{"compound": "SnPb5Ge6", "space_group": "P-4m2, no. 115", "method": "revPBE", "E_form [eV per atom]": 0.19}
{"compound": "Zr2SiGeO8", "space_group": "Pmmm, no. 47", "method": "rSCAN", "remark": "doubtful: it includes the strain energy of another functional's geometry", "E_form [eV per atom]": -2.84}
{"compound": "Hf3MoN2", "space_group": "Amm2, no. 38", "method": "PET-OMat-S (machine-learned potential)", "E_form [eV per atom]": -1.05}
{"compound": "SnCdHgSe3", "space_group": "P3m1", "method": "LDA", "E_form [eV per atom]": -0.23}
{"compound": "WVC", "space_group": "Pna2_1, no. 33", "method": "PET-OMat-S (machine-learned potential)", "E_form [eV per atom]": -0.33}
{"compound": "KAg3Li4S4", "space_group": "P-43m, no. 215", "method": "MACE-MPA-0 (machine-learned potential)", "E_form [eV per atom]": -0.73}
{"compound": "TaCoRe", "space_group": "P3m1", "method": "SCAN", "remark": "doubtful: it includes the strain energy of another functional's geometry", "E_form [eV per atom]": -0.05}
{"compound": "MoHfSiN", "space_group": "R3m", "method": "LAK", "remark": "doubtful: it includes the strain energy of another functional's geometry", "E_form [eV per atom]": -0.44}
{"compound": "WTeMo2O12", "space_group": "I4mm, no. 107", "method": "PBEsol", "remark": "doubtful: it includes the strain energy of another functional's geometry", "E_form [eV per atom]": -1.57}
{"compound": "Ru3Pd2Ge2Si3", "space_group": "Cmmm", "method": "AM05", "remark": "doubtful: it includes the strain energy of another functional's geometry", "E_form [eV per atom]": -0.42}
{"compound": "Mn6InGeC2", "space_group": "P4/mmm, no. 123", "method": "MACE-MPA-0 (machine-learned potential)", "E_form [eV per atom]": -0.11}
{"compound": "Lu2Ru3Fe3Si4", "space_group": "P2/m, no. 10", "method": "PET-OMat-S (machine-learned potential)", "E_form [eV per atom]": -0.59}
{"compound": "Ge3Sb4", "space_group": "P31c, no. 159", "method": "MACE-MPA-0 (machine-learned potential)", "E_form [eV per atom]": 0.20}
{"compound": "GeSb2SeTe3", "space_group": "Imm2", "method": "PBEsol", "E_form [eV per atom]": -0.05}
{"compound": "Ca2AlTaO6", "space_group": "P4/mmm, no. 123", "method": "LDA", "E_form [eV per atom]": -3.37}
{"compound": "HfSnO4", "space_group": "P-4m2, no. 115", "method": "PBEsol", "remark": "doubtful: it includes the strain energy of another functional's geometry", "E_form [eV per atom]": -2.63}
{"compound": "CaMgMo2Se8", "space_group": "I-4, no. 82", "method": "PBEsol", "E_form [eV per atom]": -0.48}
{"compound": "Mg3Fe3As4", "space_group": "P-43m, no. 215", "method": "PET-OMat-S (machine-learned potential)", "remark": "not the ground state", "E_form [eV per atom]": -0.10}
{"compound": "BiSbTe3", "system": "sheet", "method": "PBE", "E_form [eV per atom]": -0.17}
{"compound": "SbP4TaO10", "space_group": "Pc", "method": "PBE", "E_form [eV per atom]": -1.67}
{"compound": "Co2PdNiGe4", "space_group": "Pm", "method": "PBE", "remark": "doubtful: it includes the strain energy of another functional's geometry", "E_form [eV per atom]": -0.27}
{"compound": "Li2PbTa2O7", "space_group": "I4/mmm, no. 139", "method": "PBE", "remark": "doubtful: it includes the strain energy of another functional's geometry", "E_form [eV per atom]": -2.51}
{"compound": "V3Te4", "space_group": "P6_3/m, no. 176", "method": "PBEsol", "E_form [eV per atom]": -0.32}
{"compound": "ZrSe2", "space_group": "Fm-3m, no. 225", "method": "r²SCAN", "remark": "doubtful: it includes the strain energy of another functional's geometry", "E_form [eV per atom]": -1.21}